Simulation summary

second transition state in the aqueous cleavage of the Si-Sb bond of Si(OH)3-SbH2 (a cluster model of antimony-doped silicon) by HF, 3 further explicit waters, etchant at 1 mol/L, associative path; at this point: Si-Sb breaks by ωB97M-V/SMD//B3LYP-D4 => WBI of the Si–Sb bond to the leaving group 0.36, net atomic charge of the silicon centre from intrinsic atomic orbitals 1.84 e, intrinsic atomic orbital (IAO) charge of the departing antimony -0.40 e
amorphous oxide of In and Zn in the atomic ratio 1:1, O atom (of those within 4 Å) whose 1s level changes most at an O vacancy (charge +2) by HSE06 on r2SCAN geometries (remark: such values missed their lab check; a learned potential made the glass; some sites aren't minima in HSE06; some sites include a lasting rearrangement of the glass) => mean magnitude of the ¹⁷O quadrupolar coupling constant C_Q over 32 sites 3.32 MHz, ¹⁷O NMR quadrupolar coupling magnitude abs(C_Q), lowest of 32 sites 1.48 MHz, unsigned ¹⁷O QCC (C_Q), max. over 32 sites 7.28 MHz, site-to-site variation in the absolute ¹⁷O quadrupole coupling constant C_Q (1σ, 32 sites) 1.40 MHz, mean magnitude of the ¹⁷O quadrupolar coupling constant C_Q over the 9 sites coordinated by 2 In and 2 Zn 2.79 MHz, mean magnitude of the nuclear quadrupole coupling constant C_Q of ¹⁷O over the 4 sites bonded to 3 In 5.69 MHz
OH-terminated m-ZrO2(001) (7.5 bridging OH nm⁻²), surface O atom (bonded to 2 Zr, and to Ta of the adsorbate; level with the adsorbate-free surface's top heavy atom; one of 2 alike) beside the adsorbed product of the step O-H* + Ta(NMe2)5 → O-Ta(NMe2)4* + HNMe2, adsorbate coverage of 0.93 per nm² by r2SCAN ΔSCF on r2SCAN+rVV10 geometries (remark: its lab check passed, but had no case like this; the product may have lower forms) => O 1s core-level binding energy (CLBE, from the surface's pre-adsorption vacuum level, aligned to one measured peak) 534.72 eV, O 1s BE shift from the substrate signal -0.30 eV, O 1s BE shift from the substrate line (initial-state part only) -0.24 eV, ΔBE_final(O 1s) vs. substrate peak -0.06 eV
the reaction Al(hfac)Cl* → Al(hfac)* + Cl* on Al/Cu-terminated θ-CuAl2(101), hfac: hexafluoroacetylacetonate by optB88-vdW//rev-vdW-DF2 (remark: this method puts whole depositions too far uphill) => surface reaction energy ΔE, each adsorbate in its own cell 0.50 eV
clean α-MoO3(010) surface with an adsorbed W_6 cluster, most stable cluster geometry obtained, surface reaction not included by r2SCAN+rVV10 (remark: this method missed its lab check; may include a change of the surface itself; an atom lies within the surface; rests on an intact structure that is metastable against reacting with the surface) => splitting energy into 3-atom + 3-atom adsorbed clusters -1.14 eV
low-density amorphous structure of InGaZnO4 at 5.53 grams per cubic centimetre, O atom (of those within 4 Å) whose 1s level changes most at an O vacancy holding one H (charge -1; with two electrons trapped on metals) by LAK ΔSCF on r2SCAN geometries (remark: not checked against measurements; a learned potential made the glass; without the cell's charged background, about 0.2 eV higher per unit of positive charge; some sites may ionize in a larger cell; some sites aren't minima in HSE06; some sites include a lasting rearrangement of the glass; most sites are probably less stable than at charge +1) => average O 1s binding energy shift of 29 sites with respect to the O average in the defect-free film -0.31 eV, lowest O 1s core-level shift among 29 sites, relative to the mean O 1s binding energy of the defect-free film -1.28 eV, O 1s core-level binding energy shift relative to the O average in the defect-free film (maximum over 29 sites) 0.92 eV, site-averaged oxygen 1s core-electron binding energy shift (ΔCEBE) for the 3 sites bonded to 2 indium and 2 zinc atoms, relative to the oxygen mean in the defect-free film -0.57 eV
ordered Hf0.5Zr0.5O2 in Pc, monoclinic, aluminum replacing hafnium adjacent to gallium replacing hafnium, polar orthorhombic phase, Hf and Zr in alternate (001) planes, charge -2, atom: O with 1 Al at 1.86 Å and 2 Zr at 2.01 to 2.16 Å, 1.9 Å from the defect by HSE06 ΔSCF on r2SCAN geometries (remark: such values missed their lab check) => O 1s BE shift referenced to the same crystallographic site in the pristine host -1.11 eV, O 1s XPS chemical shift vs. the mean of all oxygen sites in the defect-free crystal -0.87 eV
gas-phase dissociation Cu(acac)(thf) → Cu(acac) + THF, acac: acetylacetonato, thf: tetrahydrofuran by B2GP-PLYP-D3(BJ)//ωB97X-D3(BJ) (remark: not checked against measurements) => energy required to break the bond at T = 0 K 0.95 eV
amorphous oxide of In and Zn in the atomic ratio 1:3, O atom (bonded to 4 Zn; 2.81 Å from the defect) at an O vacancy with one H 2.5 Å away (charge -1; as H on metal; the missing O was bonded to 1 In and 3 Zn; the metals nearest to the vacant site are Zn at 1.5 Å, Zn at 1.7 Å, In at 2.1 Å, Zn at 2.1 Å and Zn at 3.1 Å) by r2SCAN (remark: such values missed their lab check; a learned potential made the glass; it may ionize in a larger cell; metals trap two of the electrons, and in HSE06 such forms are almost never as stable as charge +1) => C_Q (e²qQ/h) of ¹⁷O 2.68 MHz, η (EFG) 0.41
unmodified copper (110), ordered monolayer of the thiol C6H6S (R-SH → RS* + ½ H2, R = phenyl), molecular coverage 4.46 nm⁻², 2 per periodic cell by rev-vdW-DF2 (remark: this kind of calculation missed its lab check; without the metal adatoms that real thiolates bind; such changes were mostly too negative; a thicker slab binds a little more weakly) => coating-induced work function change -0.69 eV
amorphous oxide of In and Zn in the atomic ratio 5:1, O atom (bonded to 2 In and 2 Zn; 3.99 Å from the defect) at an O vacancy (charge +2; the missing O was bonded to 3 In and 1 Zn; nearest metals Zn at 2.1 Å, In at 2.4 Å, In at 2.5 Å, In at 2.6 Å and In at 3.1 Å) by LAK on r2SCAN geometries (remark: such values missed their lab check; a learned potential made the glass) => C_Q (e²qQ/h) of ¹⁷O 1.19 MHz
bare MgO(100), ordered monolayer of the alcohol C4H10O (R-OH → RO* + H*, R = butyl, H* on a surface anion), 4.55 molecules per nm², 2 per cell by rev-vdW-DF2 (remark: protons moved, so the layer isn't quite the equation's product) => number of tail bonds in the gauche conformation 0 per cell, ⟨N_bonds⟩ (molecule–surface) 1 per molecule, average length of the bonds between the molecule's oxygen and surface magnesium 2.08 Å
RuSi in Pm-3m, cubic, potassium diffusion via vacancies, occupying the Ru lattice site, associated with a missing Ru atom by r2SCAN => QB(K, TS) from Bader charge analysis 0.48 e, magnetic moment of K at the transition state 0 μ_B, saddle-point relaxation volume 19.6 Å3, shortest K-Si interatomic distance at the saddle point 2.57 Å, shortest K-Ru interatomic distance at the saddle point 2.93 Å
CHCH(CH)O* → CHCHO* + CH* on Rh(100) by harmonic transition-state theory on RPBE//rev-vdW-DF2 => log10(kf/s⁻¹) at 200 °C 8.5, log10(kf/s⁻¹) at 300 °C 9.4, log10(kf/s⁻¹) at 400 °C 10.0, 300 °C reverse rate constant per site at unit coverages, log10(k/s⁻¹) -5.3
gas-phase reaction Hf(MeCp)2(CH3)2 + SiF(OH)(OSiH3)2 → Hf(OSiF(OSiH3)2)(MeCp)2(CH3) + CH4, second reactant: a molecular model of a silanol beside a fluoride; surface modeled: silica by PBE0-D3(BJ)//ωB97X-D3(BJ) (remark: not checked against measurements) => ΔH_rxn at 298 K -213.8 kJ mol⁻¹
GaAlAs2 (space group P-4m2) in which C replaces 6.25% of the Ga atoms (6.8×10²⁰ cm⁻³), ordered alloy, periodic dopants in charge state q = 0, undoped lattice parameters from r2SCAN, w/o SOC by LAK on r2SCAN geometries (remark: not checked against measurements) => computed centre of gravity of the majority-spin impurity band in the band gap above the top of the valence band 1.19 eV, computed lowest energy of the dopant-induced majority-spin band in the gap, referenced to the top of the valence band 0.73 eV, computed highest energy of the dopant-induced gap band in the majority spin channel with respect to the VBM 1.32 eV, occupancy of the majority-spin in-gap impurity band 89 %, C contribution to the majority-spin impurity band in the band gap 21 %, proportion of the impurity-induced majority-spin gap states on the carbon atom's nearest neighbours 37 %
aqueous oxidation of the Si-As bond of SiH2(OH)-AsH2 (a cluster model of arsenic-doped silicon) by H2O2 with F⁻, stepwise oxidation by 1 molar preassociated etchant with 3 added explicit waters by r2SCAN-D4/SMD//B3LYP-D4 (remark: this method missed its lab check; the change with temperature is unreliable) => log10(k_Eyring/s⁻¹) per bond at 80 °C with 1 mol/L pre-associated etchant 5.7
WC in P-6m2, hexagonal, palladium diffusion via vacancies, at a C lattice site with a paired C vacancy, rich limits bounded by the pure elements or by spontaneously forming vacancies, no competing compounds included by PBEsol on r2SCAN geometries (remark: the same calculation in r2SCAN missed its lab check; an upper bound; diffusion in real samples may be far faster) => Ea for diffusion, equilibrium cv, W-rich 5.00 eV, Ea for diffusion, equilibrium cv, C-rich 5.49 eV
amorphous HfO2 with 6.7 OH per nm², surface O atom (bonded to 3 Hf, and to Si of the adsorbate; 2.5 Å below the adsorbate-free surface's top heavy atom) beside intact adsorbed SiH2, coverage 0.84 per nm² by HSE06 ΔSCF on r2SCAN+rVV10 geometries (remark: its lab check passed, but had no case like this; one small patch, and a learned potential made the glass; at best metastable, as a reacted form is lower; a bond of the surface opens) => O 1s core-level binding energy (CLBE, from the surface's pre-adsorption vacuum level, aligned to one measured peak) 535.14 eV, O 1s BE shift from the substrate signal 0.79 eV
amorphous SiO2 with 1.4 free OH groups per nm², one impact of a neutral 5 eV F atom, incident along the normal, aimed at a point 0.1 Å from the highest Si atom, on a line that passes 1.28 Å from O at the top and 1.96 Å from H 0.1 Å above the top, slab at 0 K by r2SCAN (remark: not checked against measurements; one trajectory, not a mean; a learned potential made the glass) => lasting ΔE: relaxed slab with F and whatever it lost, at rest, minus pristine slab and free F -1.21 eV
subsurface N interstitial in Si-terminated C49-TiSi2(021), axes a < c < b, 1.2 N atoms/nm², most stable site up to 2.37 Å deep by r2SCAN+rVV10 on rescaled rev-vdW-DF2 geometries (remark: the same calculation in rev-vdW-DF2 missed its lab check on pure metals; the real surface would probably be partly covered by its own adatoms) => energy of absorption per N atom from NH3 gas with release of 3/2 H2 gas (negative if exothermic) 1.28 eV, relative energy (on-surface nitrogen taken as zero) 1.66 eV
amorphous In-Ga-Zn oxide (In:Ga:Zn = 10:1:1), O atom (bonded to 1 In, 1 Ga and 1 Zn; to 2 In and 1 Ga without the defect; 2.85 Å from the defect) at interstitial H (charge -1; as a hydroxyl; nearest metals Ga at 2.5 Å, In at 2.7 Å, In at 2.9 Å, In at 2.9 Å and In at 2.9 Å) by HSE06 on r2SCAN geometries (remark: such values missed their lab check; a learned potential made the glass; metals trap two of the electrons, and in HSE06 such forms are almost never as stable as charge +1) => C_Q (e²qQ/h) of ¹⁷O -4.87 MHz
gaseous Pr(C5H4SiMe3)3 (C5H4SiMe3 has SMILES C[Si](C)(C)c1cc[cH-]c1), from the crystal with space group Pbca, 8 formula units per primitive cell by rev-vdW-DF2 => total dipole moment μ_tot 1.23 D, average Pr-C bond distance 2.806 Å
(0001)-oriented wurtzite Al0.67Sc0.33N between short-circuited titanium-terminated TiN(111) electrodes, 8 cation planes thick, ordered alloy with zigzag chains of the rarer cation, rock-salt TiN strained to fit the film, abrupt single-domain model, with 1/3 H added for each outermost cation at its top interface, polarized away from the top interface by TASK on r2SCAN+rVV10 geometries (remark: not checked against measurements; the electrode is strained by up to 5.6%) => normal component of the electric field within the film (negative if directed against the polarisation) 6.4 MV/cm